r2SCAN+rVV10 gives the (110) surface of CuHg2GaSe4 (space group I-4) (ending in Se over CuHg) a work function of 5.2 eV.
r²SCAN predicts that LaRhP(101) surface (space group I41md) (La termination above P) has a work function of 2.4 eV.
r²SCAN gives the (100) surface of HoAu (space group Pm-3m) (ending in Ho over Au) a work function of 3.5 eV.
r²SCAN predicts that La4Au3Ge(001) surface (space group Pmm2) (La termination above Au) has a work function of 2.7 eV.
r²SCAN predicts that Y8CuAl3(10-11) surface (space group P63mc) (Cu termination above Y3Al) has a work function of 3.4 eV.
r²SCAN predicts that NaCl-type YSe(110) surface (half a plane of YSe termination above YSe) has a work function of 2.5 eV.
r²SCAN gives Bi3O5(310) surface (space group C2/m) (BiO termination above Bi) a work function of 3.7 eV.
r²SCAN gives LuNiSn4(010) surface (space group Cmmm) (Lu termination above Sn) a work function of 3.1 eV.
r²SCAN gives the (110) surface of CaNb2O4 (space group Pbcm) (ending in 2 Nb over 4 O and Ca) a work function of 3.4 eV.
r²SCAN gives the (0001) surface of Co5Ni (space group P-62m) (ending in 3 Co over Co2Ni) a work function of 5.0 eV.
r2SCAN+rVV10 gives the (010) surface of SrRhPdBi2 (space group P21/m) (ending in SrRhPdBi2 over SrRhPdBi2) a work function of 3.9 eV.
r²SCAN predicts that GdPdSb(0001) surface (space group P63mc) (half a plane of Gd termination above Sb) has a work function of 2.4 eV.